* CH3OH adsorbed on Ir(111) with a precoverage of 7.8 CO nm⁻², periodic surface cell of 1.03 square nanometres: rev-vdW-DF2 (remark: the layer rearranges into a higher form than its reference, and a lower one may exist) shortest bond from adsorbate O to surface Ir 2.31 Å, longest C-H bond length within the adsorbate 1.10 Å, C-O bond length within the adsorbate 1.45 Å, O-H bond length within the adsorbate 0.98 Å